* (010)-oriented Pb<sub>6</sub>SSe<sub>2</sub>Te<sub>3</sub> surface in C2/m, 13.2 Å slab: PET-OMat-S (machine-learned potential) surface energy 0.23 J m-2
* ordered In<sub>0.5</sub>Ga<sub>0.5</sub>Te, neutral In-on-Te antisite (In<sub>Te</sub>) (next to 3 Ga) in a sheet, 36-site supercell, all Δμ = 0 relative to the elemental phases: PBE+D4 (remark: doubtful: it includes the strain energy of another functional's geometry) formation energy E<sub>f</sub> 2.13 eV